DFT results

| compound | symmetry | functional | remark | result |
|---|---|---|---|---|
| Ga2 Mg1 Ru1 | P2_1/c, No. 14 | r2SCAN | - | interband contribution to ε_2 at 3 eV 14; interband contribution to ε_2 at 5 eV 12 |
| As1 H2 Pu1 Ru1 | Cmcm, No. 63 | r2SCAN | - | Re ε_r at 633 nm wavelength 3.3; imaginary permittivity ε″ at 633 nm 16 |
| Ag1 Cd1 Cr4 Se8 | F-43m, No. 216 | r2SCAN | metallic, and in good metals electrons carry most of the heat | K/G 3.91; speed of longitudinal sound waves 4.11 km s⁻¹; S-wave velocity V_S 1.80 km s⁻¹; average sound velocity 2.03 km s⁻¹; Debye temperature 215 K; minimum lattice contribution to the thermal conductivity 0.54 W m-1 K-1 |
| Mo3 Ru1 | Pm-3n, No. 223 | r2SCAN | - | formation enthalpy 0.06 eV/atom |
| Al1 Fr1 Po2 | C2/c, No. 15 | r2SCAN+rVV10 shifted to the HSE06 gap | - | static refractive index n(0) 2.47; electronic part of the relative permittivity (ε_el) 6.10; n at 589 nm 2.74; optical anisotropy Δn in the long-wavelength limit 0.165; birefringence at 589 nm 0.194; direct absorption edge (α = 1 μm⁻¹) 2.47 eV |
| K1 Pa1 S2 | R-3m, No. 166 | r2SCAN+rVV10 | - | average Bader volume of K 20.3 Å³; average Bader volume of Pa 21.6 Å³; average Bader volume of S 30.4 Å³ |
| O15 Ra1 Sr4 Ti5 | P4/mmm, No. 123 | r2SCAN | - | calculated band-gap energy (incl. SOC) 2.16 eV |
| Br1 Cd1 Cs2 I3 | Immm, No. 71 | r2SCAN+rVV10 shifted to the HSE06 gap | - | direct absorption edge (α = 1 μm⁻¹) 3.00 eV; calculated onset energy in excess of the band gap E_g 0.30 eV; direct absorption edge (α = 10 μm⁻¹) 3.74 eV; α_dir(589 nm) 0.00 per μm; limiting efficiency of a 0.5-micrometre-thick solar cell based on the direct absorption spectrum 4.1 % |
| Cd3In2Se3S3 | R3 | r2SCAN+rVV10 | - | d_NN(In–S) 2.49 Å; d_NN(Cd–S) 2.54 Å; d_NN(Cd–Se) 2.56 Å; d_NN(In–Se) 2.58 Å |
| Ga1 Ni1 Ti1 | P6_3/mmc, No. 194 | r2SCAN | - | CIELAB lightness L* 78; CIE 1976 a* coordinate 0.00; b* coordinate in CIELAB colour space 2; chroma C* 2 |
| Sc1 Zn3 Zr1 | Cmcm, No. 63 | r2SCAN | - | atomic volume 17.8 A^3/atom |
| dipotassium tetrathiomolybdate | Pnma, No. 62 | r2SCAN+rVV10 shifted to the HSE06 gap | - | refractive index for 589 nm light polarised parallel to the a-axis 2.68; b-axis refractive index at 589 nm 2.90; refractive index along the c axis at 589 nm 2.82 |